First-principles data

Task: estimate the RPBE//rev-vdW-DF2 result for the C2H6/Ir(111) adsorption system (remark: the same calculation in rev-vdW-DF2 missed its lab check).
Answer: adsorption energy E_ads (negative = bound) 0.22 eV and formation energy with CH4(g) and H2(g) as reference states 1.05 eV

Task: estimate the r2SCAN+rVV10//rev-vdW-DF2 result for SiH3CH2CHCH2 on the Ni/Si-terminated (111) surface of NiSi (remark: the same calculation in rev-vdW-DF2 missed its lab check; some starts fell apart, so it may be short-lived).
Answer: adsorption energy E_ads (negative = bound) -1.96 eV and formation energy (gas-phase references: CH4, SiH4, H2) 1.44 eV

Q: What does rev-vdW-DF2 give for TaF5(ads) on clean Ru(0001) (coverage 0.99 per nm², intact) (remark: the same calculation in r2SCAN+rVV10 missed its lab check; counts from the monomer, though the vapour can be largely dimers)?
A: The adsorption energy (negative if bound) is -0.91 eV.

Q: What does ωB97M-V//r2SCAN+rVV10 give for HBr/β-Si3N4(0001) with 6.0 NH2 and 6.0 NH per nm² (coverage 0.67 per nm², intact) (remark: not checked against measurements; at best metastable, as a reacted form is lower in r2SCAN+rVV10)?
A: The adsorption energy (negative if bound) is -0.20 eV.

Task: estimate the RPBE//rev-vdW-DF2 result for RhCp(CO)2 adsorbed on Rh(111) precovered with 5.1 H per nm² (1.57 nm² cell) (remark: the same calculation in rev-vdW-DF2 missed its lab check on clean surfaces).
Answer: adsorption energy E_ads (negative = bound) -1.32 eV

Q: What does rev-vdW-DF2 give for Al(iPr-amd)I2 adsorbed on Al-terminated θ-CuAl2(001) (iPr-amd: N,N'-diisopropylacetamidinate) (remark: this method missed its lab check; some starts fell apart, so it may be short-lived)?
A: The adsorption energy E_ads (negative = bound) is -1.40 eV and the ΔE_form, energy zero set by solid Al and CH4, NH3, HI and H2 gases is 1.86 eV.

Task: estimate the RPBE//rev-vdW-DF2 result for the HBr/Mo(110) adsorption system (remark: the same calculation in rev-vdW-DF2 missed its lab check).
Answer: adsorption energy E_ads (negative = bound) 0.05 eV

Q: What does RPBE-D3//r2SCAN+rVV10 give for pyrrole adsorbed on hydroxylated α-Al2O3(0001), with 15.3 bridging OH per nm² (coverage 0.73 per nm², intact) (remark: not checked against measurements)?
A: The adsorption energy (negative if bound) is -0.69 eV.